Computed values

formula; theory; cell volume per atom [Å^3/atom]
double perovskite NbScBa₂O₆; r²SCAN; 14.0